Simulation summary

bromine-terminated Si(001)-2×1 surface, neutral N atom on Si's site, 2.36 nm² simulation cell by r2SCAN+rVV10 => average N bond length to host neighbours, layer 9 1.84 angstrom, mean nearest-neighbour N–host distance in the top atomic layer at a site bared of its Br 1.81 angstrom